Simulation summary

Calculations on V4Mn5O12 (C2/c) with r2SCAN meta-GGA yield a volume of 11 Å³ per atom.